Calculated properties

Task: estimate the ωB97M-V//ωB97X-D3(BJ) result for gaseous RuF6 (name: ruthenium hexafluoride) (remark: not checked against measurements).
Answer: electron affinity at the fixed neutral geometry 6.62 eV

Q: What does ωB97M-V//ωB97X-D3(BJ) give for gaseous Rh(NMe2) (name: (dimethylamido)rhodium) (remark: not checked against measurements; spin-contaminated)?
A: The electron affinity at the fixed neutral geometry is 0.51 eV, the electron affinity (adiabatic) is 0.61 eV and the anion vertical detachment energy is 0.71 eV.

Task: estimate the ωB97M-V//ωB97X-D3(BJ) result for gaseous Pd(OAc) (name: (acetato)palladium) (remark: not checked against measurements; lacks the spin-orbit correction).
Answer: electron affinity at the fixed neutral geometry 0.77 eV

Task: estimate the r2SCAN-D4//ωB97X-D3(BJ) result for gaseous SnMe2I (name: iododimethyltin) (remark: not checked against measurements; probably a little low, as the bonds to iodine come out too short).
Answer: electron affinity at the fixed neutral geometry 1.56 eV and anion vertical detachment energy 2.66 eV

Q: What does B2GP-PLYP-D3(BJ)//ωB97X-D3(BJ) give for gaseous S2F10 (name: disulfur decafluoride) (remark: not checked against measurements)?
A: The electron affinity at the fixed neutral geometry is 1.27 eV and the anion vertical detachment energy is 4.74 eV.

Q: What does ωB97M-V//ωB97X-D3(BJ) give for gaseous Ir(CO)(NO) (name: carbonyl(nitrosyl)iridium) (remark: not checked against measurements)?
A: The electron affinity at the fixed neutral geometry is 1.21 eV.

Q: What does PBE0-D3(BJ)//ωB97X-D3(BJ) give for gaseous Co(CO)2(NO)(OH2) (name: aquadicarbonyl(nitrosyl)cobalt) (remark: not checked against measurements; not a one-electron transition, so may not be a spectrum's first strong band)?
A: The electron affinity at the fixed neutral geometry is 0.52 eV.

Q: What does ωB97M-V//ωB97X-D3(BJ) give for gaseous FeF(CO)4 (name: tetracarbonylfluoroiron) (remark: not checked against measurements)?
A: The electron affinity at the fixed neutral geometry is 1.24 eV.